DFT results

transition-state theory on ωB97M-V//r2SCAN+rVV10 run on β-Si3N4(0001) with 6.0 OH and 6.0 NH per nm², carrying the product of O-H* + RuCpEt(CO)2 → O-Ru(C5H5)(CO)2* + C2H6, reaction Ru(C5H5)(CO)2* + H2 → RuH(C5H5)(CO)2* + H* (with that H on an atom that held the fragment), 1.50 nm² cell, gas at 10 Pa (remark: not checked against measurements; a by-product's leaving isn't counted; a product has no bond to the surface, and might desorb; other bonds change too; the slab has a lower form) finished: log10 of net reaction events per site per second at 150 °C, disregarding competing reactions = -13.4, log10 of net reaction events per site per second at 250 °C, disregarding competing reactions = -10.1, log10 of net reaction events per site per second at 350 °C, disregarding competing reactions = -7.9, log10 of net reaction events per site per second at 450 °C, disregarding competing reactions = -6.4
r2SCAN+rVV10 run on hydroxylated wurtzite ZnO(0001), with 5.6 bridging OH per nm², bis(cyclopentadienyl)ruthenium adsorbed, 1.08 nm² cell (remark: not checked against measurements; the polar slab has an unscreened field) finished: adsorption energy for molecular (undissociated) adsorption, negative if favourable = -0.81 eV
transition-state theory on r2SCAN+rVV10 run on dehydrated a-SiO2 (1.4 free OH nm⁻², strained and exposed Si), reaction RuCp2 → Ru(C5H5)* + C5H5* (opening one of the surface's Si-O bonds; RuCp2 = bis(cyclopentadienyl)ruthenium), 1.45 nm² cell, gas at 10 Pa (remark: this method missed its lab check on sticking probabilities; an unconfirmed saddle; one patch of a glass that a learned potential made; the product can fall back, so it assumes a further step that takes 1 s; the slab has a lower form; with estimated vibrations) finished: log10 of net reaction events per site per second at 150 °C, disregarding competing reactions = -12.8, log10 of net reaction events per site per second at 250 °C, disregarding competing reactions = -12.6, log10 of net reaction events per site per second at 350 °C, disregarding competing reactions = -12.5, log10 of net reaction events per site per second at 450 °C, disregarding competing reactions = -12.3
transition-state theory on rev-vdW-DF2//r2SCAN+rVV10 run on bare W(110), reaction [C5H7O2]* + Ru(tmm)(CO)3 → [C5H7O2]Ru(tmm)(CO)2* + CO (Ru(tmm)(CO)3 = tricarbonyl(trimethylenemethane)ruthenium) at a full inhibitor layer of acetylacetone (enol) (bound by Hacac → C5H7O2* + ½ H2; 2.7 per nm²), 1.48 nm² cell, gas at 10 Pa (remark: not checked against measurements; a higher saddle may lie on the way; from a constrained structure, not a true saddle; the top may be a constrained point on the way into the layer; with estimated vibrations) finished: log10 of the rate constant from the adsorbed state in s⁻¹ at 250 °C = -14.0
transition-state theory on r2SCAN+rVV10 run on bare (100) face of TiN, reaction Mo(CO)6 → Mo(CO)5* + CO* at a full inhibitor layer of 1,2,4-triazole (bound by triazole → C2H2N3* + ½ H2; 5.6 per nm²), less one molecule per cell,, 1.78 nm² cell, gas at 10 Pa (remark: not checked against measurements; from a constrained structure, not a true saddle; its electronic state is in doubt; with estimated vibrations) finished: log₁₀ of the Arrhenius prefactor for the surface reaction starting from the adsorbed state, in s⁻¹, at 250 °C = 10.6, log10 of the rate constant from the adsorbed state in s⁻¹ at 250 °C = -30.1
HSE06-D3(BJ)//r2SCAN+rVV10 run on amorphous HfO2 with 6.7 OH/nm², reaction O-H* + Hf(OiPr)4 → O-Hf(OiPr)3* + iPrOH (Hf(OiPr)4 = tetraisopropoxohafnium) at a full inhibitor layer of (dimethylamino)trimethylsilane (bound by SiMe3(NMe2) + H* → SiC3H9* + C2H7N; 2.5 per nm²), 1.19 nm² cell (remark: not checked against measurements; a surface atom is drawn up, over an unknown barrier; one patch of a glass that a learned potential made) finished: final-state energy with products adsorbed, relative to reactants at infinite separation = -0.42 eV, ΔE, separated reactants → separated products = 0.17 eV
transition-state theory on rev-vdW-DF2//r2SCAN+rVV10 run on bare Cu(100), HfCl4 adsorbed on a full inhibitor layer of (dimethylamino)trimethylsilane (bound by SiMe3(NMe2) → SiC5H14N* + ½ H2; 2.0 per nm²), 1.01 nm² cell, gas at 10 Pa (remark: not checked against measurements; it binds more strongly between the inhibitors; rates may be too high at low temperature; with estimated vibrations) finished: log10 θ_mol,eq (fractional, non-reactive) at 250 °C = -6.0
optB88-vdW//r2SCAN+rVV10 run on Ru (0001), bare, reaction [C4H10Si]* + Ru(tmm)(CO)3 → [C4H10Si]Ru(tmm)(CO)2* + CO (Ru(tmm)(CO)3 = tricarbonyl(trimethylenemethane)ruthenium) at a full inhibitor layer of butylsilane (bound by SiH3(nBu) → SiC4H10* + H2; 6.3 per nm²), less one molecule per cell,, 1.57 nm² cell (remark: not checked against measurements; a structure isn't fully relaxed; from a constrained structure, not a true saddle; the reference layer relaxed to a lower form) finished: TS energy relative to separated reactants = 6.28 eV, transition-state energy relative to the adsorbed state = 6.85 eV